We ran TASK on interstitial Si near the interface of SiO2 on Si(001) (model 3) (depth 2.3 Å in amorphous SiO₂ measured from interface 1, bonds to 2 O and 2 Si in the +2 charge state and to 3 Si in the -2 state) (remark: one site in one model; shallow levels aren't counted; includes a wider rearrangement of the stack; the defect moves or rebonds away from this site) and found that its stable charge across the gap of Si is 0.00 e.
We ran HISS on a Si dangling bond (backed by two Si and one O) with added OH near the interface of HfSiO4 on Si(001) (0.6 Å into the Si from interface 2, the lower (001) face of Si against HfSiO4) (remark: one site in one model; shallow levels aren't counted; a lower structure may be missing) and found that its stable charge across the gap of Si is 0.00 e.
We ran HSE06 hybrid DFT on an N dangling bond (back-bonded to two Si atoms) with added H near the Si₃N₄/Si(001) interface (distance from interface 2 into the amorphous Si₃N₄: 3.3 Å) (remark: one site in one model; shallow levels aren't counted; a lower structure may be missing) and found that its stable charge across the gap of Si is 0.00 e.
When B on Si's site near the interface of HfO2 on Si(001) (8.6 Å into the Si from interface 1, the upper (001) face of Si against HfO2) is calculated with r2SCAN meta-GGA (remark: one site in one model; shallow levels aren't counted), the stable charge across the gap of Si is -1 e.